Within LDA on r2SCAN+rVV10 geometries, a free-standing (001) film of 6 cation layers cut from tetragonal (P42/nmc) ZrO2 (indexed on a 3.6 × 3.6 × 5.2 Å cell, with 2 H2O taken up on each face per 26 Å² cell) (remark: the same calculation in r2SCAN+rVV10 missed its lab check; the film left that phase as it relaxed, and what it became depends on the search) is found to have an energy change from the bare film (per H2O taken up, negative if favorable) of -1.854 eV.